Calculated properties

Crystal & Space group & Case & Functional & Remark & Result \\
\hline
Ta & P42/mnm & Ir migration by the interstitial mechanism & RPBE on r2SCAN geometries & not checked against measurements & solution energy at the highest saddle (against bulk Ir) 2.39 eV \\
the gas-phase ligand exchange InF3 + SiH(CH3)3 → InHF2 + SiF(CH3)3 & - & - & ωB97M-V//ωB97X-D3(BJ) & not checked against measurements & activation enthalpy at 298 K (from separated reactants, singlet path) -31.2 kJ/mol \\
4H polytype of SiC (P6₃mc) with manganese substituted for 2.78% of its silicon atoms (1.3×10²¹ dopants per cm³) & - & charge-neutral periodic doping, quasicubic site bonded to 4 carbon atoms, cell fixed to the undoped r2SCAN lattice, dopant site symmetry 3m, no spin-orbit interaction & LAK on r2SCAN geometries & not checked against measurements; another form is close in energy, and other methods may prefer it; the conduction band edge is ill-defined & shift on doping of the fourth-lowest level into which the conduction band edge splits (minority spin) 0.238 eV; spectral weight of the fourth-lowest level into which the conduction band edge splits (minority spin) 23 %; shift on doping of the fifth-lowest level into which the conduction band edge splits (minority spin) 0.721 eV; spectral weight of the fifth-lowest level into which the conduction band edge splits (minority spin) 10 % \\
CHCHCHCC adsorbed on Al/Cu-terminated η2-CuAl (001) (b < c < a axis convention) & - & - & RPBE//rev-vdW-DF2 & the same calculation in rev-vdW-DF2 missed its lab check; the surface itself rearranges & formation energy (against CH4(g) and H2(g)) 8.49 eV \\
adsorbate-free CaO(100) & - & ligand transfer O* + Hhfac → O-H* + hfac*, which hands hfac to a top Ca atom (originally bonded to 5 O), 1.37 nm² supercell & r2SCAN+rVV10 & - & zero-point correction to the reaction energy (from the separated reactants to the product) -0.01 eV \\
Os & P6₃/mmc & unsupported (0001) film with a thickness of 0.65 nm, made, slab of 3 atomic layers, ordered H adlayer (7.7 atoms/nm²) on the top surface & RPBE on rescaled r2SCAN geometries & - & density of states at the Fermi level (per atom of the conductor) 0.782 states/(eV atom) \\
GaAlSb2 & P-4m2 & Re on Ga's site, an ordered alloy & DD-RSH-CAM & spin-orbit coupling matters here, and is left out; less sure for a partly filled d or f shell & transition level above valence band (+1/0) 0.13 eV; transition level below conduction band (+1/0) 1.03 eV \\
Co1 Si2 & Fm3̄m & interstitial Pd diffusion & optB86b-vdW on r2SCAN geometries & not checked against measurements; a structure wasn't relaxed in its final electronic state & migration barrier (in all three dimensions) 2.66 eV; solution energy at the highest saddle (against bulk Pd) 2.71 eV; energy of the true interstitial above the lowest form, where it takes a host atom's site 0.44 eV; migration barrier as a true interstitial, never resting on a host atom's site 4.00 eV \\
Aurivillius-phase SrBi2Ta2O9 & Cmc21 & W on Sr's site & HSE & spin-orbit coupling matters here, and is left out; less sure for a partly filled d or f shell; the host's gap is unsure & transition level above valence band (+4/+3) 2.53 eV; transition level below conduction band (+4/+3) 1.22 eV; transition level above valence band (+3/+2) 3.08 eV; transition level below conduction band (+3/+2) 0.68 eV; transition level above valence band (+2/+1) 3.40 eV; transition level below conduction band (+2/+1) 0.36 eV \\
reaction iPr-amd* → CH3CH(CH3)NC(CH3)NC(CH3)CH3* + H* on Al-terminated NiAl(100) & - & iPr-amd: N,N'-diisopropylacetamidinate & rev-vdW-DF2 & not checked against measurements & reaction energy (each species adsorbed separately) -0.14 eV \\
amorphous form of In₂O₃ & - & O atom (bonded to 4 In; 3.91 Å from the defect) at an O vacancy holding two H (charge 0; as two H on metals; the missing O was bonded to 3 In; nearest metals In at 2.2 Å, In at 2.3 Å, In at 2.4 Å, In at 3.2 Å and In at 3.2 Å) & r²SCAN & not checked against measurements; a learned potential made the glass; with the core hole its sign may differ & initial-state O 1s binding-energy shift (relative to its element's mean in the defect-free film) 0.22 eV; initial-state O 1s binding-energy shift (relative to the same atom without the defect) -0.03 eV \\
tetragonal polymorph of Hf₀.₅Zr₀.₅O₂ (P42/nmc) with titanium replacing 12.5% of the host cations & - & +2% biaxial strain relative to the polar phase's (111) plane, lowest-energy orientation for this phase, one Hf₁₄Zr₁₄Ti₄O₆₄ SQS cell & r2SCAN+rVV10 & the tetragonal cell is distorted, and is tetragonal only on average & mean Born effective charge of Ti 5.27 e; mean Born effective charge of Hf 5.30 e; mean Born effective charge of Zr 5.38 e; mean Born effective charge of O -2.67 e \\